crystal	symmetry	system	method	surface formation energy [J m⁻²]
(201) CuFe2O2F4 surface	P42/mnm, No. 136	-	r2SCAN+rVV10	1.11
InGaSbAs	P3m1	(10-10) surface	r2SCAN+rVV10	0.43
(31-2) TcNi2B2 surface	C2/m, No. 12	no spin	DFT (r2SCAN)	2.47
(010) Tl3In2O5(OH)5 surface	Pmn21, No. 31	-	r2SCAN+rVV10	0.95
Rh7IrAl8	P4/mmm	(100) surface	DFT (r2SCAN)	1.99
(0001) BiHg3Se4I surface	P63mc, No. 186	-	DFT (r2SCAN)	0.10
(110) Mo3Al2C surface	P4132, No. 213	-	DFT (r2SCAN)	2.23
(010) Mn5SiO12 surface	Cmmm, No. 65	-	DFT (r2SCAN)	1.27
(001) VMn3C surface	P4/mmm, No. 123	-	DFT (r2SCAN)	1.83
(10-2) Ti6CN3 surface	P21/m, No. 11	-	DFT (r2SCAN)	2.07
(110) SrCaGe2O6 surface	Pmn21, No. 31	-	DFT (r2SCAN)	1.09
(010) LuScAl2O6 surface	Pmc21, No. 26	-	DFT (r2SCAN)	1.84
(0001) Al4Si4C7 surface	R-3m, No. 166	-	DFT (r2SCAN)	1.07
CdTe	Pa-3	(111) surface	r2SCAN+rVV10	0.39
CaHgSn	Pnma	(210) surface	r2SCAN+rVV10	0.78
(120) NbMoO4 surface	Pca21, No. 29	-	r2SCAN+U	1.23
(101) NiTh3N2 surface	Cmcm, No. 63	no spin	DFT (r2SCAN)	1.17
(111) MgPtTe surface	F-43m, No. 216	-	r2SCAN+rVV10	0.96
(110) MnTh2N3 surface	Immm, No. 71	-	DFT-PBEsol	1.63
(01-12) Ag6SnF12 surface	R-3, No. 148	-	DFT (r2SCAN)	0.33
(100) B3AsP2 surface	Imm2, No. 44	-	r2SCAN+rVV10	2.04
(102) orthorhombic Ca2Si surface	-	-	DFT (r2SCAN)	0.84
(100) VRu3Si2 surface	P4/nmm, No. 129	-	DFT (r2SCAN)	1.93
(100) double perovskite Ba2CaTeO6 surface	-	-	r2SCAN+rVV10	1.36